First-principles data

wurtzite AlN in P63mc, Zn on Al's site next to Zn on Al's site, charge +1, spin 3/2, about Cs symmetry, nucleus: N with 2 Al at 1.86 to 1.92 Å and 2 Zn at 1.99 Å, 3.27 Å from the atom with the most spin by HSE06 => p-projected spin magnetization within the atom's PAW sphere 0.377 electrons